{"formula": "HfCo6Ga5(010) slab", "sg": "Cmmm, #65", "case": "t_film = 6.1 Å", "xc": "DFT-r2SCAN", "remark": "doubtful", "vacuum work function [eV]": 4.90}
{"formula": "VSn2(0001) slab", "sg": "P6422, #181", "case": "t_film = 4.9 Å", "xc": "DFT-PBEsol", "vacuum work function [eV]": 4.19}
{"formula": "In2Te", "case": "thin (110)-oriented layer, approx. thickness 12 Å, Tl instead of the outermost In", "xc": "HISS", "remark": "doubtful: this k-mesh is coarse for a metal", "vacuum work function [eV]": 4.47}
{"formula": "NbRu2NiAl2(010) slab", "sg": "Amm2, #38", "case": "t_film = 6.3 Å", "xc": "DFT-HSE06", "vacuum work function [eV]": 4.57}
{"formula": "ordered PtS0.5Se0.75Te0.75", "sg": "Cm, #8", "case": "two-dimensional crystal, 2L", "xc": "N12", "remark": "doubtful", "vacuum work function [eV]": 3.88}
{"formula": "LaIrGa3", "sg": "I4mm", "case": "(100) surface, 6.4 Å film", "xc": "BLYP", "vacuum work function [eV]": 3.29}
{"formula": "Zr4GeC2As(11-20) slab", "sg": "P-6m2, #187", "case": "t_film = 8.4 Å", "xc": "DFT (LDA)", "vacuum work function [eV]": 3.83}
{"formula": "La5Ga2(100) slab", "sg": "Ibam, #72", "case": "t_film = 7.9 Å", "xc": "DFT-PBEsol", "vacuum work function [eV]": 3.57}